Compound	Symmetry	Case	Functional	Formation energy [eV atom⁻¹]	measured
Pt2Sn3Sb3	R-3	-	r²SCAN	-0.4	-
LiMnRuBr6	P312, No. 149	-	r²SCAN+U	-1.0	-
Y2S3	Fddd	-	r²SCAN	-2.4	Y2S3 (P21/m): formation enthalpy -1180 kJ/mol (298 K)
K2Cu3Cl2F6	R-3m	-	r²SCAN+rVV10	-1.9	-
CaCrSiS4	I-4, No. 82	-	r²SCAN+rVV10	-1.3	-
RbCo2F6	F-43m, No. 216	-	HSE	-2.5	-
La4Co3O10	I4/mmm	-	r²SCAN+U	-2.7	-
tribarium diarsenide	I-42d, No. 122	-	GGA-PBEsol	-1.1	-
Li2MoCl4	P4/mcc, No. 124	-	r²SCAN+U+rVV10	-1.6	-
Rb2AgVSe4	Fddd, No. 70	-	GGA-PBE	-0.9	-
NaFeO2	Pna21	-	r²SCAN+U+rVV10	-1.8	formation enthalpy -698.3 kJ/mol, or -1.809 eV/atom (orthorhombic, 298 K)
rhombohedral perovskite LaNiO3	-	-	r²SCAN+U	-2.5	-
PbRuO3	Fd-3m, No. 227	no spin	r²SCAN+rVV10	-1.2	-
FeCrCl2F4	P4_2nm, No. 102	-	r²SCAN+U	-2.2	-
Sb2O3	Pna21	-	GGA-PBE	-1.2	Sb4O6 (phase not stated): formation enthalpy -344 kcal/mol (298 K)
TlSc2F7	I4/mmm, No. 139	-	r²SCAN	-3.7	-